At the r2SCAN+rVV10 level, a surface W atom (bonded to 10 W, and to Cl and Al of the adsorbate; 0.1 Å above the adsorbate-free surface's top heavy atom) beside intact adsorbed AlMe2Cl on bare (110)-oriented tungsten surface (coverage 0.88 per nm²) (remark: at best metastable, as a reacted form is lower) shows a shortest bond length W-W of 2.72 Å, a longest bond length W-W of 3.22 Å, a bond length W-Cl (to the adsorbate) of 2.53 Å and a bond length W-Al (to the adsorbate) of 2.97 Å.